The reaction Si-O + HCl → Si-Cl + H-O of one molecule with one Si-O bond in amorphous SiO2 of ordinary density, built by bond switching (at one 1.62 Å bond picked for a low transition state, with the attacked Si bonded to 4 O, and the leaving O to 2 Si at an angle of 122° to the bond) was studied in rev-vdW-DF2 on r2SCAN+rVV10 geometries (remark: not checked against measurements; the glass is a bond-switching model), where its pre-reaction complex (PRC) formation energy from the free gas molecule and the empty glass host equals 0.01 eV. An F atom (in C4F5; bonded to C, and to Hf of the surface) of reacted hexafluorobutadiene (split into C4F5 (on Hf and O) and F (on Hf)) on bare monoclinic-phase HfO2 (-111) substrate (coverage 0.76 per nm²) was studied in r2SCAN ΔSCF on r2SCAN+rVV10 geometries (remark: not checked against measurements; other products may be lower), where its gas-phase-referenced F 1s CLS (C4F6, F bonded to C, F–C 1.35 Å) equals -0.76 eV, its initial-state part of the F 1s shift (relative to F bonded to C in gaseous C4F6, F-C 1.35 Å) equals 0.98 eV and its final-state (screening) part of the F 1s shift (relative to F bonded to C in gaseous C4F6, F-C 1.35 Å) equals -1.74 eV. Within HISS + one-dimensional multiphonon theory with HSE06 coupling, a substitutional nitrogen impurity at the oxygen site (N_O) in hexagonal lanthanum oxide (P-3m1, No. 164) (net spin 1 μB at charge +4 and 2 μB at charge +3, in a metastable form at charge +4) (remark: may be a broken-symmetry spin state; one charge is never the lowest (negative U); the host also self-traps holes; other routes probably dominate; the repulsion is overstated; such values missed their lab check badly, and real capture can be far faster) is found to have a hole-capture cross section of the +3 charge state at 300 K, direct multiphonon process of 1.4e-21 cm². Within LAK on r2SCAN geometries, an O atom (bonded to 3 Ga at 1.83 to 1.98 Å) (the higher in coupling of 2 such) in amorphous form of Ga2O3 (defect-free, quenched sample 8) (remark: such values missed their lab check; a learned potential made the glass) is found to have a ¹⁷O quadrupole coupling C_Q (eQV_zz/h) of 5.04 MHz. A substitutional fluorine impurity at the oxygen site paired with a substitutional magnesium impurity at the aluminum site (F_O–Mg_Al) in α-alumina (charge -1, spin 1/2, about C1 symmetry, nucleus: Al with 5 O at 1.83 to 2.00 Å, 2.69 Å from the atom with the most spin) was studied in r2SCAN on HSE06 geometries (remark: this charge is never the stable one; the isotropic part lacks core polarization), where its isotropic ²⁷Al HFCC equals 203 MHz and its ²⁷Al anisotropic hyperfine constant b (A∥ = a + 2b) equals 10.2 MHz. the reaction CH3CH2OH* → CH3CH2O* + H* on Ru(0001) precovered with 3.1 Me-amd per nm² (1.59 nm² cell, Me-amd: N,N'-dimethylacetamidinate) was studied in r2SCAN+rVV10//rev-vdW-DF2 (remark: the same calculation in rev-vdW-DF2 missed its lab check on clean surfaces' barriers), where its activation energy from the adsorbed reactant equals 0.65 eV and its Ea,rev (from separately adsorbed products) equals 1.00 eV. The reaction O-H* + AlMe2(OiPr) → O-AlMe(OiPr)* + CH4 (first ligand exchange) on (-111) surface of monoclinic ZrO2, hydroxylated with 4.5 bridging OH per nm² (1.33 nm² cell) was studied in rev-vdW-DF2//r2SCAN+rVV10 (remark: not checked against measurements; includes a rearrangement of the surface), where its reactant Ead (negative for exothermic adsorption) equals -2.75 eV. Within HSE06 (partly with r2SCAN force constants) + T-matrix and Boltzmann transport, a substitutional lanthanum impurity at the silicon site (La_Si) in 4H-silicon carbide (4H polytype, quasi-cubic (k) Si site, neutral, 1 unpaired electron, averaged over directions) (remark: the same calculation in r2SCAN missed its lab check; leaves out scattering by the defect's spin or reorientation; rough, as it's largely extrapolated to long waves; from a small supercell, whose images affect the defect strongly; the force constants are rough) is found to have a phonon thermal conductivity at 300 K and a defect density of 1 × 10²¹ cm⁻³ of 30.5 W m-1 K-1. Within DD-RSH-CAM, interstitial Cr in Al4Sb3As (P-43m) (an ordered alloy) (remark: a lower state may be missing; a further charge may be stable; this method missed its lab check) is found to have a lowest stable defect charge state of 0.00 e. Within r2SCAN with semicore states, an O atom (bonded to 2 Ga and 1 Zn at 1.83 to 1.97 Å) in amorphous In-Ga-Zn oxide (In:Ga:Zn = 2:3:1) (defect-free, quenched sample 8) (remark: such values missed their lab check; a learned potential made the glass) is found to have a ¹⁷O quadrupole coupling C_Q (eQV_zz/h) of 5.39 MHz. An O atom (neighbours In at 2.07 Å (which has 5 O), In at 2.08 Å (6 O), In at 2.14 Å (6 O), Zn at 2.20 Å (5 O)) in a-In-Zn-O (cation ratio In:Zn = 2:1) (defect-free, quenched sample 8, 1 eV broadening, energy scale calibrated to ZnO's measured peak) was studied in r2SCAN with half a core hole (remark: not checked against measurements; a learned potential made the glass), where its O K-edge XANES peak height (absolute cross section, peak 1 of 3) equals 0.94 Mb, its O K-edge XAS peak cross-section (peak 2 of 3) equals 0.91 Mb and its photoabsorption cross-section σ at the 3rd of 3 O K-edge peaks equals 1.06 Mb. The band of the skeletal bend at Si bonded to C, N and two O (mixed with the skeletal bend at C bonded to two C and Si; skeletal bend at CH bonded to two C; the 2nd highest in wavenumber of 3 such; one mode per cell) at the reacting site after the step N-H* + SiPh(OMe)3 → N-SiPh(OMe)2* + MeOH on β-Si3N4(0001) covered with NH2 (6.0 nm⁻²) and NH (6.0 nm⁻²) (1.5 nm² cell) was studied in GGA-PBEsol (remark: not checked against measurements; the product may have lower forms; less sure, as it couples to atoms that were held; rough, from few k-points), where its in-plane IR intensity per cell (x + y) equals 1.1 km/mol. the dissociation of adsorbed MoO2I2 into adsorbed MoOI2 and O on I-precovered Mo(321) (5.4 I atoms per nm²) (1.11 nm² cell) was studied in harmonic transition-state theory on r2SCAN+rVV10//rev-vdW-DF2 (remark: the same calculation in rev-vdW-DF2 missed its lab check on clean surfaces' barriers; the layer rearranges into a higher form than its reference, and a lower one may exist; the barrier may be far too high, as the path may not begin at the reactant's lowest pose; may be too fast, as any rise to the separated fragments isn't counted), where its lg(k_fwd/s⁻¹) at 200 °C equals 4.0, its lg(k_fwd/s⁻¹) at 300 °C equals 5.6 and its lg(k_fwd/s⁻¹) at 400 °C equals 6.7. A substitutional boron impurity at the germanium site paired with a fluorine interstitial defect (B_Ge–F_i) in zinc-blende Si0.5Ge0.5 (F-43m, No. 216) (an ordered alloy, charge -1, spin 1/2, about Cs symmetry, nucleus: Si with 4 Ge at 2.36 to 2.41 Å, 2.36 Å from the atom with the most spin, mean of 2 alike) was studied in r2SCAN on HSE06 geometries (remark: this charge is never the stable one; probably depends on the cell's size; the isotropic part lacks core polarization), where its ²⁹Si isotropic hyperfine coupling constant equals -78.9 MHz and its ²⁹Si anisotropic hyperfine parameter b (with A∥ = a + 2b) equals -3.08 MHz. A C atom (in C4H11N; bonded to 3 H and C; one of 3 alike) of reacted tBuNH2 (bonded to the surface, from which Cl came loose) on (2×1)-reconstructed Si(100) surface with each dimer atom capped by one Cl (coverage 0.85 per nm²) was studied in PBEsol ΔSCF on r2SCAN+rVV10 geometries (remark: other products may be lower), where its C 1s BE (vs. E_vac of the adsorbate-free surface, one-point calibration to experiment) equals 290.24 eV.